crystal	symmetry	system	method	shortest interatomic distance d(Ga–N) at the highest stress for pairs that were neighbours before straining [Å]	length of the longest original Ga–N bond at the stress maximum [Å]
GaN	P63mc	wurtzite structure, in tension along [2-1-10], other stresses relaxed	r²SCAN	1.94	2.16